{"formula": "NbTiGdO6", "sg": "P21/c", "xc": "r2SCAN meta-GGA", "ρ [g/cc]": 5.55, "signed distance to the hull of all other phases (positive above) [meV per atom]": 23, "energy of cohesion [eV/atom]": 6.94}